Calculated properties

strontium aluminum oxide Sr3AlO [Pm-3m]; hybrid DFT (HSE06); mean density of states in a window of roughly ±0.2 eV centred on E_F 0.749 states/eV per atom; stiffness matrix element C11 32.87 GPa; stiffness matrix element C12 46.93 GPa; stiffness matrix element C44 36.36 GPa